Simulation summary

* orthorhombic chromium antimony trisulfide (CrSbS3) (space group Pnma): PBE V/N 20.7 Å3/atom
* orthorhombic IrNi2Ta (space group Cmcm): r²SCAN V/N 13.0 Å3/atom
* orthorhombic LaCa2H7 (space group Immm): r²SCAN V/N 12.4 Å3/atom
* Bi2O2(SO4) (space group C2/c): LDA V/N 12.5 Å3/atom